DFT results

Hf3Zr3PtNi (R3) / r2SCAN+rVV10 / ΔE_f -0.30 eV/atom